DFT (r2SCAN) gives NiRh5Ga6 in C2/m an interband imaginary permittivity ε″ at 3 eV of 12 and an interband imaginary permittivity ε″ at 5 eV of 5.3.

r2SCAN+rVV10 gives PoS2 in C2/m an E_hull of 11 meV/atom, a cohesion energy of 2.86 eV/atom, a crystallographic density D_x of 5.61 g/cc and an E_form (SOC) of 0.003 eV/atom.